Computed values

A surface O atom (bonded to Hf, and to Al of the adsorbate; 0.1 Å below the adsorbate-free surface's top heavy atom) beside the adsorbed product of the step O-H* + AlMe2(OiPr) → O-AlMe(OiPr)* + CH4 on non-crystalline HfO₂ carrying 6.7 OH per nm² of surface (adsorbed at a surface density of 0.84 × 10¹⁴ per cm²) was studied in PBEsol ΔSCF on r2SCAN+rVV10 geometries (remark: its lab check passed, but had no case like this; one small patch, and a learned potential made the glass; the product may have lower forms), where its O 1s BE (vs. E_vac of the adsorbate-free surface, one-point calibration to experiment) equals 534.35 eV and its O 1s relative binding energy (substrate line set to zero) equals -0.16 eV. A surface O atom (bonded to H and Zr, and to C of the adsorbate; 0.8 Å above the adsorbate-free surface's top heavy atom) beside intact adsorbed MeCHO on (1̄11)-oriented monoclinic ZrO₂ after surface hydroxylation (4.5 × 10¹⁴ OH/cm² in bridging sites) (adsorbed at a surface density of 0.75 × 10¹⁴ per cm²) was studied in HSE06 ΔSCF on r2SCAN+rVV10 geometries (remark: its lab check passed, but had no case like this; a bond of the surface opens), where its O 1s BE (vs. E_vac of the adsorbate-free surface, one-point calibration to experiment) equals 537.79 eV and its O 1s relative binding energy (substrate line set to zero) equals 3.16 eV. A surface O atom (bonded to 2 Si, and to Zr of the adsorbate; 1.3 Å below the adsorbate-free surface's top heavy atom) beside reacted Zr(NMe2)4 (split into C6H18FN3Zr (with F from the slab, on O and Si) and C2H6N (on Si)) on (101)-oriented α-cristobalite SiO₂ with 4.9 × 10¹⁴ surface F atoms/cm² (adsorbed at a surface density of 0.61 × 10¹⁴ per cm²) was studied in HSE06 ΔSCF on r2SCAN+rVV10 geometries (remark: its lab check passed, but had no case like this; other products may be lower), where its O 1s BE (vs. E_vac of the adsorbate-free surface, one-point calibration to experiment) equals 538.77 eV and its O 1s relative binding energy (substrate line set to zero) equals -0.20 eV. An O atom (bonded to H and C, and to Zn of the surface; donating an H bond to O) of intact adsorbed HCOOH on hydroxylated wurtzite ZnO(0001), with 5.6 bridging OH per nm² (coverage 0.92 per nm²) was studied in PBEsol ΔSCF on r2SCAN+rVV10 geometries (remark: the slab has an unscreened polarization field; the slab's own field lowers the top's lines by roughly 0.2 eV against the substrate's; at best metastable, as a reacted form is lower; a bond of the surface opens), where its O 1s BE (vs. E_vac of the adsorbate-free surface, one-point calibration to experiment) equals 535.86 eV and its O 1s relative binding energy (substrate line set to zero) equals 2.33 eV.